Formula & Symmetry & System & Functional & Remark & Result \\
\hline
titanium manganese silicide TiMnSi & Pnma, orthorhombic & - & DFT (r2SCAN) & - & largest atom-resolved magnetic moment 2.90 μ_B; magnetisation μ$_{0M}$ 0.00 T; absolute value of the spin polarization at E$_F$ 0.00 %; min(E$_{non}$-FM) − E$_{FM}$ -81 meV per magnetic atom \\
calcium nickel oxide Ca$_4$Ni$_3$O$_{10}$ & C2/m, monoclinic & - & DFT (r2SCAN) & - & crystallographic density D$_x$ 4.06 g cm⁻³; E$_{hull}$ (compound itself excluded from the hull) 170 meV per atom; E$_{coh}$ 4.89 eV per atom \\
GdRh3 & R-3m & (02-21) surface & DFT (r2SCAN) & - & E$_{surf}$ 1.93 J/m² \\
magnesium manganese oxide Mg$_6$MnO$_8$ & Cmcm, orthorhombic & - & hybrid DFT (HSE06) & - & calculated band gap 4.41 eV \\
intermetallic NbAu$_2$ & I4/mmm, tetragonal & - & DFT (r2SCAN) & - & formation energy from the elements -0.15 eV per atom \\
intermetallic ZrNbNi$_6$ & Pmm2, orthorhombic & - & DFT (r2SCAN) & - & G-modulus 77.3 GPa; Young's modulus of elasticity 206 GPa \\
Ni$_4$PdPtIr$_2$O$_{16}$ & Cmm2, orthorhombic & (010) slab, slab: large & RPBE & - & OH adsorption energy (RPBE) 1.47 eV; OOH adsorption energy (RPBE) 4.37 eV; RPBE adsorption energy difference (OH minus OOH) -2.9 eV \\
thallium scandium hafnium selenide TlScHfSe$_4$ & Pnma, orthorhombic & - & DFT (r2SCAN) & - & crystallographic density D$_x$ 6.91 g cm⁻³; E$_{hull}$ (compound itself excluded from the hull) 27 meV per atom; E$_{coh}$ 4.71 eV per atom \\
magnesium tantalum boride Mg$_2$TaB$_4$ & R$\bar{3}$m, rhombohedral & (0001) slab & DFT (r2SCAN) & - & workfunction 4.43 eV \\
CrNiB3 & Cmcm & - & DFT (r2SCAN) & - & net magnetic moment μ 0.00 μ_B/atom \\
BeAl$_2$SiO$_6$ & P$\bar{1}$, triclinic & - & r²SCAN+rVV10 & - & crystallographic density D$_x$ 3.26 g cm⁻³; E$_{hull}$ (compound itself excluded from the hull) 187 meV per atom; E$_{coh}$ 6.35 eV per atom \\
MoGeSi & Pnma, orthorhombic & - & DFT (r2SCAN) & - & formation energy from the elements -0.31 eV per atom \\
magnesium platinum indium telluride MgPt$_3$In$_5$Te & Fmm2, orthorhombic & - & RPBE & +0.66 eV on another face & DFT-RPBE adsorption energy of atomic oxygen minus that of CO 0.93 eV \\
aluminum tungsten oxide AlWO$_4$ & P2$_1$/c, monoclinic & (110) slab & r²SCAN+U & - & E$_{surf}$ 1.36 J/m² \\
calcium palladium oxide CaPd$_2$O$_5$ & Pbam, orthorhombic & He$_{i}$ & DFT (r2SCAN) & in a cell of 32 atoms & binding energy E$_b$ of one inserted He atom -1.05 eV; change in cell volume induced by one extra helium atom 5.6 Å3 \\
V3Ni10Al & C2/m & - & DFT (r2SCAN) & - & largest atom-resolved magnetic moment 0.46 μ_B; magnetisation μ$_{0M}$ 0.00 T; absolute value of the spin polarization at E$_F$ 0.00 % \\